| Compound | Space group | System | Theory | Result | experimental value |
|---|---|---|---|---|---|
| zircon-type GdVO₄ | - | - | r²SCAN+U | density 5.48 g/cm^3; E_hull (compound itself excluded from the hull) -204 meV per atom | density 5.47 g/cm³ (single crystal) |
| Th₅Ge₃ | P6₃/mcm | - | r²SCAN+rVV10 | density 10.42 g/cm^3; E_hull (compound itself excluded from the hull) 64 meV per atom; E_coh per atom 6.15 eV atom⁻¹; DOS at the Fermi level 0.55 per eV per atom | - |
| SrTe₂ | Pa-3 | - | r²SCAN+rVV10 | density 4.70 g/cm^3; E_hull (compound itself excluded from the hull) 121 meV per atom; E_coh per atom 3.56 eV atom⁻¹ | - |
| Zr₆Pd₇Al₁₆ | Fm-3m | - | r²SCAN | density 6.05 g/cm^3; E_hull (compound itself excluded from the hull) -25 meV per atom; E_coh per atom 4.95 eV atom⁻¹; DOS at the Fermi level 0.26 per eV per atom | - |
| Nd2TeS2 | P-3m1 | - | r²SCAN+rVV10 | density 5.55 g/cm^3; E_hull (compound itself excluded from the hull) 2 meV per atom | - |
| SnSb₁₂O₂₀ | I23 | - | r²SCAN | density 6.28 g/cm^3; E_hull (compound itself excluded from the hull) 109 meV per atom; E_coh per atom 4.09 eV atom⁻¹ | - |
| hcp Zn | P6₃/mmc | - | r²SCAN | density 7.57 g/cm^3; E_coh per atom 1.47 eV atom⁻¹; DOS at the Fermi level 0.183 per eV per atom | density 7.133 g/cm³ (hexagonal, 293 K), cohesive energy 1.34 eV per atom (hcp) |
| PdAu | Pmma | spin-unpolarized | r²SCAN | density 15.52 g/cm^3; E_coh per atom 3.84 eV atom⁻¹; DOS at the Fermi level 0.56 per eV per atom | - |
| BiInTe | Pnma | - | r²SCAN | density 6.90 g/cm^3; E_hull (compound itself excluded from the hull) -7 meV per atom; E_coh per atom 2.64 eV atom⁻¹ | - |
| AsPO5 | P212121 | - | r²SCAN | density 3.92 g/cm^3; E_hull (compound itself excluded from the hull) -76 meV per atom; E_coh per atom 4.67 eV atom⁻¹ | - |
| Ca₂Ir₂Cu | C2/c | - | r²SCAN | density 8.77 g/cm^3; E_hull (compound itself excluded from the hull) 77 meV per atom; E_coh per atom 4.79 eV atom⁻¹; DOS at the Fermi level 0.46 per eV per atom | - |
| YAg8 | I4/mmm | - | r²SCAN | density 9.44 g/cm^3; E_hull (compound itself excluded from the hull) 78 meV per atom; E_coh per atom 3.05 eV atom⁻¹; DOS at the Fermi level 0.33 per eV per atom | - |
| LaGaGe₂O₇ | P2₁/c | - | r²SCAN | density 5.50 g/cm^3; E_hull (compound itself excluded from the hull) 4 meV per atom; E_coh per atom 5.51 eV atom⁻¹ | - |
| TiCo | Pm-3m | - | GGA-PBEsol | density 6.98 g/cm^3; E_hull (compound itself excluded from the hull) -27 meV per atom; DOS at the Fermi level 1.06 per eV per atom | - |
| MoRu₃P₂ | Pmn2₁ | - | r²SCAN | density 9.62 g/cm^3; E_hull (compound itself excluded from the hull) -40 meV per atom; E_coh per atom 5.77 eV atom⁻¹; DOS at the Fermi level 0.44 per eV per atom | - |
| ZnBe₃Si₄N₈ | P1 | spin-unpolarized | r²SCAN | density 3.72 g/cm^3; E_coh per atom 5.62 eV atom⁻¹ | - |
| Sc₂Ir₂Al | Immm | - | r²SCAN | density 9.41 g/cm^3; E_hull (compound itself excluded from the hull) 54 meV per atom; E_coh per atom 6.21 eV atom⁻¹; DOS at the Fermi level 0.40 per eV per atom | - |
| Mg₂CdZnSe₄ | I-42m | - | r²SCAN+rVV10 | density 4.40 g/cm^3; E_hull (compound itself excluded from the hull) 17 meV per atom; E_coh per atom 3.28 eV atom⁻¹ | - |
| TlHoTe4 | P4/nbm | - | r²SCAN+rVV10 | density 7.47 g/cm^3; E_hull (compound itself excluded from the hull) 9 meV per atom | - |
| YZrPd6 | P4/mmm | - | r²SCAN | density 10.27 g/cm^3; E_hull (compound itself excluded from the hull) -5 meV per atom; E_coh per atom 5.18 eV atom⁻¹; DOS at the Fermi level 0.19 per eV per atom | - |
| LaNiZn | P-62m | - | r²SCAN | density 7.38 g/cm^3; E_hull (compound itself excluded from the hull) 7 meV per atom; E_coh per atom 3.69 eV atom⁻¹; DOS at the Fermi level 0.70 per eV per atom | - |
| Zr5Ge2As2 | Cmce | - | r²SCAN | density 7.10 g/cm^3; E_hull (compound itself excluded from the hull) -14 meV per atom; E_coh per atom 5.77 eV atom⁻¹; DOS at the Fermi level 0.29 per eV per atom | - |
| HfAs | Fm-3m | - | r²SCAN | density 10.70 g/cm^3; E_coh per atom 5.67 eV atom⁻¹; DOS at the Fermi level 0.445 per eV per atom | - |
| calcite-type ScBO₃ | R-3c | - | r²SCAN+rVV10 | density 3.47 g/cm^3; E_coh per atom 7.13 eV atom⁻¹ | density 3.45 g/cm³ (calcite type) |
| ZnAl₂O₄ spinel | - | - | r²SCAN | density 4.62 g/cm^3; E_hull (compound itself excluded from the hull) -66 meV per atom; E_coh per atom 5.76 eV atom⁻¹ | density 4.62 g/cm³ (gahnite) |
| Hf2Sb3Te | Pnnm | - | r²SCAN | density 9.49 g/cm^3; E_hull (compound itself excluded from the hull) 116 meV per atom; E_coh per atom 4.26 eV atom⁻¹; DOS at the Fermi level 0.28 per eV per atom | - |
| Dy₃Cd₅ | Cmmm | - | r²SCAN | density 8.91 g/cm^3; E_hull (compound itself excluded from the hull) 39 meV per atom; DOS at the Fermi level 0.40 per eV per atom | - |
| HfZr₂C₃ | P-3m1 | - | r²SCAN | density 8.53 g/cm^3; E_hull (compound itself excluded from the hull) 3 meV per atom; E_coh per atom 7.79 eV atom⁻¹; DOS at the Fermi level 0.13 per eV per atom | - |
| BaSbSe₂F | P-1 | - | r²SCAN+rVV10 | density 5.35 g/cm^3; E_hull (compound itself excluded from the hull) -14 meV per atom; E_coh per atom 4.20 eV atom⁻¹ | - |
| Ba2B2O5 | P21/c | - | r²SCAN | density 4.38 g/cm^3; E_hull (compound itself excluded from the hull) 4 meV per atom; E_coh per atom 6.38 eV atom⁻¹ | - |
| Fe₉O₁₀ | P-1 | - | r²SCAN+U+rVV10 | density 5.60 g/cm^3; E_hull (compound itself excluded from the hull) 35 meV per atom | - |
| Cd₄ZnS₅ | R3m | - | r²SCAN | density 4.64 g/cm^3; E_hull (compound itself excluded from the hull) 24 meV per atom; E_coh per atom 2.87 eV atom⁻¹ | - |